Relaxed structures from a DFT study of Mn on Ge's site at the 30° Shockley partial in Ge (Fd-3m)

They can include metastable forms and reference structures, such as a clean host or a free molecule. Learned potentials proposed many of the starting structures, and made any amorphous part.

The defect in the perfect supercell (Ge575Mn, net moment 3 μB), relaxed in r2SCAN:
576
Lattice="20.8635 -19.6703 0 20.8635 19.6703 0 0 0 16.0607" pbc="T T T"
Ge 20.862 -17.216 -0.001
Ge 23.18 -16.396 0.001
Ge 16.227 -13.936 -0.001
Ge 23.18 -13.938 0.002
Ge 18.545 -13.116 0
Ge 25.497 -13.118 0.004
Ge 11.591 -10.657 -0.002
Ge 18.545 -10.657 0.001
Ge 25.495 -10.66 0.007
Ge 13.909 -9.837 -0.001
Ge 20.863 -9.837 0.003
Ge 27.812 -9.839 0.008
Ge 13.91 -7.378 0
Ge 20.862 -7.379 0.003
Ge 27.783 -7.381 0.028
Ge 9.274 -6.558 -0.001
Ge 16.227 -6.558 0.001
Ge 23.18 -6.559 0.005
Ge 30.093 -6.572 0.024
Ge 9.274 -4.099 -0.001
Ge 16.228 -4.099 0.001
Ge 23.182 -4.1 0.004
Ge 30.139 -4.11 0.006
Ge 11.591 -3.279 0
Ge 18.546 -3.28 0.002
Ge 25.501 -3.282 0.003
Ge 4.636 -0.822 -0.001
Ge 11.591 -0.82 0.001
Ge 18.546 -0.821 0.001
Ge 25.501 -0.824 0.002
Ge 32.452 -0.824 0.001
Ge 6.954 -0.003 0.001
Ge 13.909 0 0.001
Ge 20.864 -0.001 0.001
Ge 27.819 -0.004 0.001
Ge 6.954 2.456 0.002
Ge 13.909 2.46 0.002
Ge 20.864 2.457 0
Ge 27.818 2.454 -0.001
Ge 9.272 3.275 0.003
Ge 16.227 3.28 -0.001
Ge 23.182 3.277 -0.001
Ge 9.272 5.734 0.005
Ge 11.589 6.554 0.005
Ge 11.589 9.013 0.004
Ge 13.907 9.836 0.011
Ge 13.855 12.29 0.005
Ge 19.703 -16.395 2.007
Ge 19.703 -13.937 2.008
Ge 26.658 -13.936 2.011
Ge 15.068 -13.116 2.007
Ge 22.021 -13.117 2.01
Ge 15.068 -10.657 2.007
Ge 22.02 -10.659 2.011
Ge 28.976 -10.657 2.014
Ge 10.432 -9.837 2.006
Ge 17.386 -9.837 2.009
Ge 24.337 -9.838 2.014
Ge 10.434 -7.378 2.006
Ge 17.386 -7.378 2.009
Ge 24.324 -7.38 2.022
Ge 31.286 -7.374 2.022
Ge 12.751 -6.558 2.007
Ge 19.704 -6.558 2.011
Ge 26.636 -6.559 2.029
Ge 33.614 -6.572 2.023
Ge 5.796 -4.1 2.006
Ge 12.751 -4.099 2.008
Ge 19.705 -4.1 2.01
Ge 26.658 -4.101 2.014
Ge 33.607 -4.11 2
Ge 8.114 -3.28 2.007
Ge 15.068 -3.279 2.009
Ge 22.023 -3.28 2.011
Ge 28.978 -3.283 2.009
Ge 35.925 -3.287 1.997
Ge 1.158 -0.823 2.005
Ge 8.114 -0.822 2.008
Ge 15.069 -0.82 2.009
Ge 22.023 -0.822 2.009
Ge 28.976 -0.824 2.01
Ge 35.93 -0.827 2.003
Ge 3.476 -0.003 2.007
Ge 10.432 -0.002 2.009
Ge 17.386 0 2.008
Ge 24.341 -0.003 2.009
Ge 31.293 -0.002 2.007
Ge 38.247 -0.005 2.003
Ge 3.477 2.455 2.008
Ge 10.432 2.457 2.011
Ge 17.387 2.459 2.007
Ge 24.341 2.456 2.007
Ge 31.295 2.457 2.006
Ge 38.249 2.454 2.006
Ge 5.795 3.276 2.01
Ge 12.749 3.276 2.01
Ge 19.705 3.278 2.007
Ge 26.659 3.275 2.007
Ge 33.613 3.274 2.005
Ge 12.749 5.734 2.012
Ge 19.704 5.736 2.005
Ge 26.659 5.734 2.006
Ge 33.614 5.734 2.006
Ge 15.068 6.548 2.01
Ge 8.112 6.555 2.012
Ge 22.022 6.556 2.005
Ge 28.977 6.554 2.005
Ge 15.068 9.005 2.014
Ge 22.022 9.014 2.003
Ge 28.978 9.013 2.005
Ge 10.43 9.836 2.012
Ge 17.382 9.835 2.002
Ge 24.34 9.833 2.004
Ge 17.377 12.294 1.992
Ge 24.341 12.292 2.002
Ge 19.699 13.112 1.997
Ge 26.66 13.112 2.004
Ge 19.701 15.569 2
Ge 22.02 16.389 2.003
Ge 20.863 -17.215 4.014
Ge 23.181 -16.395 4.016
Ge 16.227 -13.936 4.015
Ge 23.181 -13.936 4.017
Ge 18.544 -13.116 4.016
Ge 25.499 -13.116 4.019
Ge 11.591 -10.657 4.014
Ge 18.544 -10.658 4.017
Ge 25.499 -10.657 4.021
Ge 13.909 -9.837 4.015
Ge 20.862 -9.837 4.019
Ge 27.817 -9.837 4.022
Ge 13.909 -7.378 4.016
Ge 20.857 -7.379 4.023
Ge 27.813 -7.378 4.027
Ge 9.275 -6.559 4.012
Ge 16.227 -6.558 4.017
Ge 23.172 -6.558 4.027
Ge 30.131 -6.561 4.03
Ge 9.274 -4.1 4.014
Ge 16.227 -4.099 4.017
Ge 23.181 -4.1 4.02
Ge 30.135 -4.102 4.019
Ge 37.087 -4.101 4.007
Ge 4.636 -3.281 4.013
Ge 11.591 -3.28 4.015
Ge 18.545 -3.28 4.017
Ge 25.499 -3.28 4.02
Ge 32.454 -3.283 4.008
Ge 4.636 -0.822 4.014
Ge 11.591 -0.821 4.017
Ge 18.546 -0.821 4.016
Ge 25.499 -0.822 4.018
Ge 32.453 -0.824 4.013
Ge 39.408 -0.824 4.011
Ge 6.954 -0.002 4.016
Ge 13.909 -0.001 4.017
Ge 20.864 -0.001 4.016
Ge 27.818 -0.003 4.017
Ge 34.771 -0.004 4.01
Ge 6.955 2.457 4.017
Ge 13.909 2.457 4.018
Ge 20.864 2.457 4.015
Ge 27.818 2.455 4.015
Ge 34.772 2.454 4.013
Ge 9.272 3.277 4.018
Ge 16.228 3.274 4.016
Ge 23.182 3.276 4.015
Ge 30.135 3.277 4.014
Ge 37.09 3.275 4.013
Ge 9.273 5.736 4.019
Ge 16.229 5.732 4.018
Ge 23.182 5.735 4.013
Ge 30.136 5.735 4.013
Ge 11.591 6.556 4.019
Ge 18.545 6.556 4.013
Ge 25.5 6.554 4.013
Ge 32.454 6.554 4.013
Ge 11.588 9.015 4.02
Ge 18.545 9.015 4.011
Ge 25.501 9.013 4.011
Ge 13.908 9.832 4.017
Ge 20.863 9.834 4.01
Ge 27.819 9.833 4.012
Ge 13.905 12.29 4.027
Ge 20.863 12.292 4.006
Ge 27.822 12.291 4.01
Ge 16.223 13.11 4.003
Ge 23.182 13.112 4.008
Ge 23.181 15.57 4.011
Ge 18.543 16.388 4.009
Ge 20.862 19.667 4.013
Ge 19.704 -16.394 6.022
Ge 19.705 -13.936 6.023
Ge 26.66 -13.934 6.026
Ge 15.068 -13.115 6.022
Ge 22.022 -13.116 6.025
Ge 15.068 -10.657 6.023
Ge 22.023 -10.657 6.026
Ge 28.978 -10.655 6.029
Ge 10.432 -9.837 6.021
Ge 17.386 -9.836 6.024
Ge 24.34 -9.837 6.028
Ge 10.432 -7.378 6.022
Ge 17.384 -7.378 6.027
Ge 24.34 -7.379 6.031
Ge 31.294 -7.376 6.037
Ge 12.75 -6.558 6.023
Ge 19.701 -6.557 6.029
Ge 26.658 -6.559 6.035
Ge 33.612 -6.558 6.02
Ge 5.797 -4.1 6.02
Ge 12.75 -4.099 6.024
Ge 19.704 -4.099 6.026
Ge 26.66 -4.101 6.028
Ge 33.611 -4.1 6.018
Ge 8.114 -3.28 6.022
Ge 15.068 -3.279 6.025
Ge 22.022 -3.279 6.027
Ge 28.979 -3.282 6.027
Ge 35.931 -3.283 6.017
Ge 1.16 -0.822 6.02
Ge 8.114 -0.821 6.023
Ge 15.068 -0.82 6.025
Ge 22.023 -0.821 6.025
Ge 28.977 -0.823 6.025
Ge 35.931 -0.824 6.018
Ge 3.478 -0.001 6.022
Ge 10.432 -0.001 6.024
Ge 17.387 -0.003 6.024
Ge 24.341 -0.002 6.025
Ge 31.295 -0.002 6.02
Ge 38.249 -0.004 6.019
Ge 3.478 2.457 6.023
Ge 10.432 2.458 6.025
Ge 17.388 2.455 6.024
Ge 24.341 2.457 6.023
Ge 31.295 2.456 6.021
Ge 38.25 2.455 6.02
Ge 5.796 3.277 6.024
Ge 12.75 3.278 6.025
Ge 19.705 3.277 6.022
Ge 26.659 3.276 6.023
Ge 33.613 3.276 6.02
Ge 12.75 5.737 6.027
Ge 19.706 5.735 6.02
Ge 26.659 5.734 6.021
Ge 33.614 5.735 6.021
Ge 8.114 6.557 6.027
Ge 15.069 6.554 6.023
Ge 22.024 6.555 6.02
Ge 28.976 6.556 6.02
Ge 15.069 9.012 6.024
Ge 22.024 9.013 6.018
Ge 28.978 9.014 6.021
Ge 10.433 9.835 6.03
Ge 17.386 9.835 6.018
Ge 24.342 9.833 6.018
Ge 17.39 12.294 6.01
Ge 24.348 12.291 6.014
Ge 19.708 13.112 6.013
Ge 26.664 13.112 6.017
Ge 19.705 15.571 6.016
Ge 22.023 16.39 6.019
Ge 20.865 -17.213 8.029
Ge 23.183 -16.393 8.03
Ge 16.228 -13.935 8.029
Ge 23.183 -13.935 8.032
Ge 18.546 -13.115 8.03
Ge 25.501 -13.114 8.033
Ge 11.591 -10.656 8.029
Ge 18.546 -10.656 8.032
Ge 25.502 -10.656 8.035
Ge 13.909 -9.836 8.03
Ge 20.864 -9.837 8.033
Ge 27.821 -9.836 8.038
Ge 13.908 -7.378 8.032
Ge 20.863 -7.379 8.035
Ge 27.823 -7.377 8.042
Ge 9.273 -6.559 8.029
Ge 16.225 -6.558 8.033
Ge 23.182 -6.558 8.037
Ge 9.273 -4.1 8.03
Ge 16.227 -4.099 8.033
Ge 23.183 -4.1 8.034
Ge 30.139 -4.101 8.036
Ge 37.091 -4.1 8.025
Ge 4.638 -3.279 8.028
Ge 11.591 -3.279 8.031
Ge 18.545 -3.279 8.033
Ge 25.501 -3.281 8.035
Ge 32.457 -3.28 8.028
Ge 4.638 -0.821 8.029
Ge 11.591 -0.82 8.032
Ge 18.546 -0.821 8.033
Ge 25.5 -0.822 8.033
Ge 32.455 -0.821 8.027
Ge 39.41 -0.822 8.027
Ge 0.001 -0.002 8.028
Ge 6.956 0 8.03
Ge 13.909 0 8.033
Ge 20.864 -0.001 8.032
Ge 27.819 -0.004 8.032
Ge 34.773 -0.002 8.026
Ge 6.956 2.458 8.032
Ge 13.909 2.46 8.034
Ge 20.864 2.458 8.031
Ge 27.818 2.455 8.03
Ge 34.773 2.456 8.027
Ge 9.274 3.279 8.033
Ge 16.228 3.276 8.031
Ge 23.182 3.277 8.031
Ge 30.135 3.278 8.027
Ge 37.091 3.277 8.028
Ge 9.275 5.738 8.035
Ge 16.23 5.734 8.03
Ge 23.182 5.735 8.029
Ge 30.136 5.737 8.028
Ge 11.593 6.56 8.035
Ge 18.547 6.555 8.027
Ge 25.5 6.555 8.029
Ge 32.454 6.555 8.028
Ge 11.593 9.019 8.039
Ge 18.548 9.013 8.025
Ge 25.5 9.013 8.028
Ge 13.912 9.837 8.03
Ge 20.866 9.834 8.024
Ge 27.818 9.833 8.028
Ge 13.913 12.295 8.011
Ge 20.882 12.292 8.014
Ge 27.819 12.292 8.028
Ge 16.233 13.111 8.017
Ge 23.194 13.113 8.019
Ge 23.185 15.571 8.025
Ge 18.546 16.389 8.025
Ge 30.143 -6.56 8.052
Ge 19.706 -16.393 10.037
Ge 19.706 -13.935 10.038
Ge 26.662 -13.933 10.041
Ge 15.069 -13.115 10.036
Ge 22.024 -13.115 10.039
Ge 15.068 -10.656 10.038
Ge 22.023 -10.656 10.041
Ge 28.983 -10.652 10.045
Ge 10.431 -9.837 10.037
Ge 17.386 -9.836 10.039
Ge 24.342 -9.837 10.042
Ge 10.431 -7.378 10.038
Ge 17.386 -7.378 10.04
Ge 24.343 -7.379 10.045
Ge 12.749 -6.558 10.039
Ge 19.704 -6.558 10.041
Ge 26.663 -6.559 10.048
Ge 33.645 -6.569 10.022
Ge 5.796 -4.099 10.036
Ge 12.75 -4.099 10.039
Ge 19.705 -4.099 10.041
Ge 26.663 -4.101 10.043
Ge 33.614 -4.107 10.033
Ge 8.114 -3.279 10.038
Ge 15.067 -3.279 10.04
Ge 22.023 -3.28 10.041
Ge 28.983 -3.285 10.046
Ge 35.932 -3.283 10.034
Ge 1.162 -0.82 10.035
Ge 8.115 -0.82 10.038
Ge 15.068 -0.82 10.04
Ge 22.023 -0.821 10.04
Ge 28.979 -0.825 10.04
Ge 35.933 -0.824 10.032
Ge 3.479 0 10.036
Ge 10.432 0 10.04
Ge 17.386 0 10.04
Ge 24.341 -0.002 10.04
Ge 31.293 0.003 10.03
Ge 38.251 -0.002 10.034
Ge 3.48 2.458 10.038
Ge 10.433 2.46 10.04
Ge 17.387 2.459 10.04
Ge 24.341 2.456 10.038
Ge 31.295 2.462 10.034
Ge 38.251 2.457 10.035
Ge 5.797 3.279 10.039
Ge 12.75 3.282 10.042
Ge 19.704 3.279 10.038
Ge 26.659 3.276 10.038
Ge 33.614 3.277 10.034
Ge 12.751 5.743 10.044
Ge 19.704 5.737 10.038
Ge 26.659 5.734 10.037
Ge 33.614 5.736 10.036
Ge 8.116 6.559 10.043
Ge 15.071 6.557 10.036
Ge 22.022 6.556 10.036
Ge 28.977 6.554 10.037
Ge 15.07 9.016 10.039
Ge 22.023 9.015 10.035
Ge 28.977 9.013 10.037
Ge 10.438 9.841 10.049
Ge 17.389 9.837 10.03
Ge 24.341 9.834 10.035
Ge 17.423 12.295 10.008
Ge 24.342 12.293 10.034
Ge 19.73 13.113 10.017
Ge 26.66 13.112 10.036
Ge 19.71 15.571 10.031
Ge 22.026 16.392 10.033
Ge 31.315 -7.37 10.061
Ge 20.865 -17.212 12.044
Ge 23.183 -16.393 12.045
Ge 16.228 -13.934 12.044
Ge 23.183 -13.934 12.047
Ge 18.546 -13.115 12.045
Ge 25.502 -13.114 12.048
Ge 11.591 -10.657 12.044
Ge 18.546 -10.656 12.047
Ge 13.909 -9.837 12.045
Ge 20.864 -9.837 12.048
Ge 13.909 -7.378 12.046
Ge 20.863 -7.379 12.049
Ge 9.273 -6.558 12.045
Ge 16.226 -6.558 12.047
Ge 9.273 -4.099 12.045
Ge 16.227 -4.099 12.047
Ge 23.183 -4.1 12.049
Ge 37.097 -4.107 12.037
Ge 4.637 -3.28 12.044
Ge 11.591 -3.279 12.046
Ge 18.545 -3.279 12.048
Ge 32.462 -3.271 12.042
Ge 4.638 -0.821 12.044
Ge 11.591 -0.82 12.047
Ge 18.546 -0.82 12.047
Ge 25.501 -0.823 12.047
Ge 32.454 -0.81 12.036
Ge 39.412 -0.821 12.04
Ge 0.003 0 12.042
Ge 6.956 0 12.046
Ge 13.909 0.001 12.048
Ge 20.864 -0.001 12.047
Ge 27.82 -0.004 12.047
Ge 34.774 -0.001 12.039
Ge 6.957 2.459 12.047
Ge 13.909 2.46 12.048
Ge 20.864 2.458 12.046
Ge 27.818 2.455 12.045
Ge 34.774 2.459 12.041
Ge 9.275 3.281 12.048
Ge 16.227 3.281 12.047
Ge 23.182 3.277 12.046
Ge 30.136 3.275 12.044
Ge 37.092 3.277 12.042
Ge 16.226 5.741 12.047
Ge 23.181 5.736 12.044
Ge 30.136 5.734 12.044
Ge 18.544 6.56 12.044
Ge 25.499 6.555 12.044
Ge 32.454 6.554 12.044
Ge 18.543 9.019 12.043
Ge 25.499 9.014 12.043
Ge 20.862 9.835 12.041
Ge 27.818 9.833 12.044
Ge 13.918 9.876 12.035
Ge 13.933 12.344 12.042
Ge 20.863 12.294 12.04
Ge 27.819 12.292 12.044
Ge 16.25 13.101 11.995
Ge 23.182 13.112 12.042
Ge 23.182 15.571 12.042
Ge 18.547 16.391 12.037
Ge 25.502 -10.655 12.05
Ge 27.822 -9.835 12.053
Ge 27.828 -7.377 12.057
Ge 23.181 -6.559 12.05
Ge 30.161 -6.57 12.087
Ge 30.147 -4.108 12.053
Ge 25.502 -3.282 12.05
Ge 9.277 5.742 12.05
Ge 11.594 6.572 12.052
Ge 11.601 9.037 12.06
Mn 33.61 -6.564 14.031
Ge 33.62 -4.101 14.035
Ge 35.928 -3.275 14.039
Ge 35.939 -0.813 14.045
Ge 38.256 0.002 14.048
Ge 15.057 9.031 14.049
Ge 22.021 9.015 14.05
Ge 17.38 9.841 14.048
Ge 17.371 12.3 14.037
Ge 24.342 12.292 14.05
Ge 19.695 13.111 14.046
Ge 19.702 15.569 14.047
Ge 22.02 16.389 14.049
Ge 19.707 -16.392 14.052
Ge 19.705 -13.933 14.053
Ge 26.655 -13.939 14.056
Ge 15.068 -13.117 14.052
Ge 22.024 -13.115 14.055
Ge 15.068 -10.657 14.053
Ge 22.023 -10.656 14.056
Ge 28.97 -10.665 14.062
Ge 10.432 -9.837 14.052
Ge 17.386 -9.837 14.054
Ge 24.342 -9.837 14.058
Ge 31.281 -9.828 14.066
Ge 10.432 -7.378 14.052
Ge 17.386 -7.378 14.055
Ge 24.34 -7.379 14.058
Ge 31.299 -7.372 14.127
Ge 12.75 -6.558 14.053
Ge 19.703 -6.558 14.056
Ge 26.66 -6.561 14.062
Ge 5.796 -4.1 14.051
Ge 12.75 -4.099 14.054
Ge 19.705 -4.1 14.055
Ge 26.663 -4.101 14.058
Ge 8.114 -3.28 14.053
Ge 15.068 -3.279 14.055
Ge 22.023 -3.28 14.056
Ge 28.983 -3.286 14.058
Ge 1.158 -0.823 14.051
Ge 8.114 -0.821 14.054
Ge 15.069 -0.82 14.055
Ge 22.024 -0.822 14.055
Ge 28.978 -0.827 14.054
Ge 3.477 -0.004 14.052
Ge 10.432 0 14.054
Ge 17.386 0 14.054
Ge 24.342 -0.003 14.054
Ge 31.297 -0.007 14.051
Ge 3.476 2.455 14.053
Ge 10.433 2.459 14.056
Ge 17.387 2.459 14.054
Ge 24.341 2.456 14.053
Ge 31.296 2.454 14.052
Ge 38.252 2.461 14.05
Ge 5.794 3.273 14.055
Ge 12.75 3.281 14.055
Ge 19.704 3.279 14.053
Ge 26.659 3.276 14.053
Ge 33.614 3.274 14.05
Ge 12.75 5.742 14.057
Ge 19.703 5.738 14.052
Ge 26.659 5.734 14.052
Ge 33.614 5.734 14.051
Ge 8.11 6.548 14.059
Ge 15.065 6.568 14.052
Ge 22.022 6.557 14.051
Ge 28.977 6.554 14.051
Ge 28.977 9.013 14.051
Ge 24.34 9.834 14.05
Ge 26.66 13.112 14.051
Ge 37.08 -4.107 16.047
Ge 32.461 -3.29 16.042
Ge 16.188 13.101 16.044
Ge 4.636 -3.281 16.059
Ge 39.407 -0.825 16.057
Ge 34.772 -0.008 16.055
Ge 34.772 2.454 16.058
Ge 30.136 3.274 16.059
Ge 37.091 3.274 16.059
Ge 16.225 5.74 16.058
Ge 23.181 5.735 16.059
Ge 30.137 5.734 16.059
Ge 18.544 6.558 16.059
Ge 25.5 6.555 16.059
Ge 32.454 6.554 16.059
Ge 18.542 9.017 16.054
Ge 25.5 9.013 16.058
Ge 20.861 9.835 16.057
Ge 27.818 9.833 16.058
Ge 20.861 12.293 16.052
Ge 27.819 12.292 16.058
Ge 23.18 13.112 16.056
Ge 23.181 15.57 16.057
Ge 18.537 16.385 16.053
Ge 20.862 19.666 16.058
